DFT results

GGA-PBEsol predicts that intermetallic RuCu (space group P4/mmm) (remark: without LO-TO splitting) has a top optical phonon of 258 cm-1. r²SCAN predicts that intermetallic ScTaV₂Re₂ (space group Imm2) (+2.25% shear strain between [001] and [010]) has a density of states within about 0.2 eV of the Fermi level of 0.408 states/eV per atom. PW91 predicts that Sn₃Ge₅ (tin germanide) (space group P3m1) (+0.75% uniaxial strain along [11-20]) has a calculated band gap of 0.0 eV. GGA-PBE predicts that Mn₇NaO₇F (space group P3m1) (+1.6% uniaxial strain along [0001]) (remark: not the ground state) has a mean transverse strain of -0.547 %. GGA-PBEsol predicts that ZnMgSi₂N₄ (space group Pc) (+2.4% uniaxial strain along [010]) has a calculated band gap of 3.4 eV. PBE+U gives MnB₃O₆ (space group Ibam) a lattice constant a of 6.097 Å, a lattice constant b of 8.301 Å and a lattice constant c of 7.566 Å. GGA-PBE gives GaAl₂Sb₃ (gallium aluminum antimonide) (space group P3m1) (remark: without LO-TO splitting) a top optical phonon of 314 cm-1. GGA-PBEsol gives ZrMnSn2 (space group Pmm2) (spins alternating (001) planes) a lattice constant a of 3.300 Å, a lattice constant b of 4.389 Å, a lattice constant c of 5.578 Å, a density of 7.886 g/cm³ and a mean distance to the nearest neighbour of 2.869 Å. GGA-PBEsol predicts that W₂MoO₉ (tungsten molybdenum oxide) (space group Cmmm) has a longest distance from O to its first shell of neighbours of 1.904 Å. optB86b-vdW gives Hf₂CN (space group Pm) a density of states within about 0.4 eV of the Fermi level of 0.221 states/eV per atom. MACE-MPA-0 (machine-learned potential) predicts that Na₄PbO₃ (sodium lead oxide) (space group Cc) has a volume of 18 Å³/atom. SevenNet-0 (machine-learned potential) gives Mg₆S₄SeTe (space group P3m1) a volume of 25 Å³/atom.